Calculated properties

compound & space group & system & theory & density of states within about 0.4 eV of the Fermi level [states/eV per atom] \\
\hline
WAs & P6$_3$mc, hexagonal & (10-10)-oriented surface, slab thickness = 5.2 Å & DFT-PBE & 0.683 \\